formula	space group	functional	opposite-spin valence band edge below the VBM [eV]	width of the fully spin-polarized energy window above the CBM [eV]
Cs5Ti2S6	C2/c, #15	r2SCAN+rVV10	1.44	0.18
Rb2MgPu2S6	C2/m, #12	r2SCAN+rVV10	0.83	1.24
K3Sr2UO6	C2/m, #12	r2SCAN+U	1.48	0.22
CrNb3Se6	P1, #1	r2SCAN	0.09	0.45
BaYbCo4O7	Cc, #9	r2SCAN+U	0.04	2.21
C12H12FeO6	P21/c	r2SCAN+rVV10	1.50	0.12
Hg2PuO5	C2/c, #15	r2SCAN	0.44	0.48
Li2Mn3CrO8	C2/m, #12	r2SCAN+U	0.79	0.75
KNpSnBr6	P-31c, #163	r2SCAN+U	0.58	0.63
Mn2InCr3Se8	R-3m, #166	r2SCAN	0.89	0.14
BaZnTiF7	P21/c, #14	r2SCAN+U	3.16	0.65
Sr3Cr2O8	P1	r2SCAN+U	2.31	0.89